Computed values

At the SevenNet-l3i5 (machine-learned potential) level, MgCdSSe in Pmn21 shows a heat of formation of -0.98 eV per atom.
At the DFT-PBEsol level, La8PdSn2 in C2/m shows a heat of formation of -0.47 eV per atom.